Crystal; Symmetry; Functional; Calculated band gap [eV]
Eu4Ge3Si; Pmm2; DFT-r2SCAN; 0.00
Ca3C3Se; P3m1; DFT-r2SCAN; 1.63